First-principles data

Calculations on a Zn atom (bonded to 5 O; to 4 O without the defect; 3.96 Å from the defect) at an O vacancy holding one H (charge -1; as H on metal; the missing O was bonded to 1 Ga and 2 Zn; nearest metals Ga at 1.8 Å, Zn at 2.1 Å, In at 2.5 Å, Zn at 3.0 Å and Zn at 3.4 Å) in InGaZnO4 in the amorphous state with HSE06 on r2SCAN geometries (remark: such values missed their lab check; a learned potential made the glass; metals trap two of the electrons, and in HSE06 such forms are almost never as stable as charge +1; includes a lasting rearrangement of the glass; the sign means little, as η is near 1) yield a C_Q (e²qQ/h) of ⁶⁷Zn of -30.6 MHz.